DFT results

Task: estimate the r²SCAN+rVV10 result for the etch step *Hf + *NH2 + HCl(g) → *Hf-Cl + NH3(g) (HCl turning NH2 into NH3) on aminated (001) surface of monoclinic HfO<sub>2</sub>, with 3.8 bridging NH<sub>2</sub> and 3.8 bridging OH per nm² (simulation cell with a 1.06 nm² cross-section parallel to the surface) (remark: not checked against measurements; a better way to the gas may need less; the surface is metastable, as it has a lower form).
Answer: energy of the desorbed gaseous product relative to its adsorbed state 1.24 eV

Q: What does rev-vdW-DF2//r²SCAN+rVV10 give for the reaction N-H* + Sn(NMe2)4 → N-Sn(NMe2)3* + HNMe2 (first ligand exchange) on β-Si<sub>3</sub>N<sub>4</sub>(0001) bearing 6.0 NH<sub>2</sub> groups and 6.0 NH groups per nm² (cell cross-section 1.50 nm² parallel to the surface) (remark: not checked against measurements; includes a rearrangement after desorption)?
A: The energy needed to release the adsorbed product into the gas phase is -0.41 eV.

Task: estimate the HSE06-D3(BJ)//r²SCAN+rVV10 with a ωB97M-V cluster correction result for the reaction Si2H6(g) + Cl* → SiH3* + SiH3Cl(g) (exchange with a surface group; the two bonds swap partners) at a surface Si atom that is rebonded to a step on Cl-covered Si(001)-2×1 with rebonded SB steps (4.73 nm² cell) (remark: not checked against measurements; includes a rearrangement after desorption; other bonds change too; the product isn't quite the equation's).
Answer: energy needed to release the adsorbed product into the gas phase -1.64 eV

Q: What does rev-vdW-DF2//r²SCAN+rVV10 give for the reaction O-H* + HfCp(NMe2)3 → O-Hf(NMe2)3* + CpH (first ligand exchange) on SiO<sub>2</sub>(101) surface (α-cristobalite) bearing 4.9 OH/nm² as single silanols (cell cross-section 1.63 nm² parallel to the surface) (remark: not checked against measurements; includes a rearrangement after desorption; other bonds change too)?
A: The energy needed to release the adsorbed product into the gas phase is -0.51 eV.

Q: What does ωB97M-V//r²SCAN+rVV10 give for the etch step *TiF2 + *O + HF(g) + HF(g) → *TiF2-F + *O-H + HF(g) (HF splitting its H-F bond over TiF2 and O, with a second HF as the proton's relay) on fluorinated rutile TiO<sub>2</sub>(110) surface with 5.2 terminal and 5.2 bridging F atoms per nm² (1.15 nm² cell, site where one titanium atom initially has bonds of 1.86, 1.90, 1.90 and 2.02 Å to oxygen and 1.97 and 1.97 Å to fluorine) (remark: not checked against measurements; a better way to the gas may need less; sensitive to the slab's thickness; the surface is metastable, as it has a lower form)?
A: The energy of the desorbed gaseous product relative to its adsorbed state is 0.33 eV.

Q: What does r²SCAN+rVV10 give for the reaction Si-H* + SiH(NMe2)3 → Si-SiH(NMe2)2* + HNMe2 (ligand exchange on a hydrogen-ended surface) on H-terminated Si<sub>0.5</sub>Ge<sub>0.5</sub>(100)-(2×1) with one H per dimer atom (cell cross-section 1.22 nm² parallel to the surface) (remark: not checked against measurements; includes a rearrangement after desorption; one random arrangement of the alloy)?
A: The energy needed to release the adsorbed product into the gas phase is -0.14 eV.

Task: estimate the r²SCAN+rVV10 result for the etch step *Ni + *OH + HBr(g) → *Ni-Br + H2O(g) (HBr turning OH into H2O; once the site has reacted with 1 HBr) on clean NiO(100) slab (simulation cell with a 1.38 nm² cross-section parallel to the surface) (remark: not checked against measurements; includes a rearrangement after desorption; no Hubbard U).
Answer: energy of the desorbed gaseous product relative to its adsorbed state -0.09 eV

Task: estimate the RPBE//r²SCAN+rVV10 result for the etch step *AlF + *N + HF(g) + H2O(g) → *AlF-F + *N-H + H2O(g) (HF splitting its H-F bond over AlF and N, with H2O as the proton's relay) on AlN(0001), with three F for every four top Al atoms (1.00 nm² cell, site where one nitrogen atom initially has bonds of 1.91, 1.93, 1.94 and 1.95 Å to aluminum) (remark: not checked against measurements; a better way to the gas may need less; other bonds change too; the polar slab has an unscreened field; the product isn't quite the equation's).
Answer: energy required to desorb the volatile reaction product 1.94 eV

Q: What does rev-vdW-DF2//r²SCAN+rVV10 give for the etch step *PtF5 + *F → PtF6(g) (the Pt is an adatom, and takes F from the terrace) on Pt(111) at a terrace loading of 8.4 F/nm² (simulation cell with a 1.07 nm² cross-section parallel to the surface) (remark: not checked against measurements; its electronic state is in doubt; the open-shell product is less sure)?
A: The energy of the desorbed gaseous product relative to its adsorbed state is 2.13 eV.

Q: What does rev-vdW-DF2//r²SCAN+rVV10 give for the etch step *AlCl2 + *Cl → AlCl3(g) (the Al is an adatom, and takes Cl from the terrace) on NiAl(110) with 6.5 Cl per nm² on its terrace (simulation cell with a 0.92 nm² cross-section parallel to the surface) (remark: not checked against measurements)?
A: The energy of the desorbed gaseous product relative to its adsorbed state is 1.55 eV and the E<sub>des</sub> of the product from its lowest-energy adsorbed state found is 1.99 eV.

Task: estimate the RPBE//r²SCAN+rVV10 result for the etch step *MoO2 + *Cl → MoO2Cl(g) (the Mo is an adatom, and takes Cl from the terrace) on Mo(110) with 5.4 Cl per nm² on its terrace (1.12 nm² cell) (remark: not checked against measurements; the open-shell product is less sure; the product is barely a minimum).
Answer: energy of the desorbed gaseous product relative to its adsorbed state 2.57 eV

Task: estimate the RPBE//r²SCAN+rVV10 result for the etch step *Ga + *OH + HF(g) → *Ga-F + H2O(g) (HF turning OH into H2O) on hydroxylated β-Ga2O3(010), with 5.8 terminal OH and 5.8 bridging OH per nm² (computational cell spanning 1.37 nm² in the surface plane) (remark: not checked against measurements; a better way to the gas may need less).
Answer: energy required to desorb the volatile reaction product 0.48 eV

Task: estimate the HSE06-D3(BJ)//r²SCAN+rVV10 result for the etch step *OH + *OH → *O + H2O(g) (H2O forming from OH and a neighbouring OH; once the site has reacted with 2 HBr) on clean tetragonal SrTiO<sub>3</sub>(001) with TiO<sub>2</sub> as the outermost layer (simulation cell with a 1.21 nm² cross-section parallel to the surface) (remark: not checked against measurements; a better way to the gas may need less).
Answer: energy of the desorbed gaseous product relative to its adsorbed state 1.24 eV

Task: estimate the rev-vdW-DF2//r²SCAN+rVV10 result for the etch step *RhCl2 + *Cl → RhCl3(g) (the Rh is an adatom, and takes Cl from the terrace) on Rh(111) at a terrace loading of 6.0 Cl/nm² (simulation cell with a 0.99 nm² cross-section parallel to the surface) (remark: not checked against measurements; its electronic state is in doubt; r2SCAN+rVV10's magnetism here may be an artefact; the open-shell product is less sure).
Answer: energy of the desorbed gaseous product relative to its adsorbed state 3.61 eV and E<sub>des</sub> of the product from its lowest-energy adsorbed state found 3.68 eV

Task: estimate the HSE06-D3(BJ)//r²SCAN+rVV10 with a ωB97M-V cluster correction result for the etch step (*Ge)GeF3 + HF(g) → *GeH + GeF4(g) (HF breaking the last Ge-Ge back bond; once the site has reacted with 2 HF) on Ge(111):H (1 H per top Ge) (computational cell spanning 1.25 nm² in the surface plane) (remark: not checked against measurements; a better way to the gas may need less; may include the relief of strain in an etched pit; other bonds change too; the product probably lies well above its usual form).
Answer: energy required to desorb the volatile reaction product 0.33 eV

Task: estimate the r²SCAN+rVV10 result for the reaction O-H* + Ta(NMe2)5 → O-Ta(NMe2)4* + HNMe2 (first ligand exchange) on hydroxylated α-Al2O3(0001), with 15.3 bridging OH per nm² (1.37 nm² cell) (remark: not checked against measurements; includes a rearrangement after desorption; other bonds change too).
Answer: energy needed to release the adsorbed product into the gas phase -0.48 eV